Computed values

When ordered BeSe0.5S0.5 in Imma, orthorhombic is calculated with PET-OMAD-S+D3(BJ) (machine-learned potential), the bulk modulus is 39 GPa.
When TiIr4Al5 in P4/mmm, tetragonal is calculated with MACE-MPA-0 (machine-learned potential), the bulk modulus is 210 GPa.
When RuCu5 in Cmmm, orthorhombic is calculated with MACE-MPA-0 (machine-learned potential), the bulk modulus is 147 GPa.
We ran PET-OMAD-S+D3(BJ) (machine-learned potential) on In2GaAlAsSb3 in Cm and found that its bulk modulus is 52 GPa.